Computed values

formula & space group & case & method & density of states within about 0.4 eV of the Fermi level [states/eV per atom] \\
\hline
tetragonal Au₂Cu₂Sn & P4/mbm & substitutional Pb on the Sn site, 1 in 6 & HSE06 hybrid DFT & 0.210 \\